Calculated properties

With r²SCAN+rVV10, we obtain for LaIn<sub>2</sub>Sb [P4/mmm, No. 123] a La 5d partial density of states at the Fermi level per eV per La atom of 0.53, a La 4f partial density of states at the Fermi level per eV per La atom of 0.15, an In 5s partial density of states at the Fermi level per eV per In atom of 0.10, an In 5p partial density of states at the Fermi level per eV per In atom of 0.34, a Sb 5s partial density of states at the Fermi level per eV per Sb atom of 0.044 and a Sb 5p partial density of states at the Fermi level per eV per Sb atom of 0.37.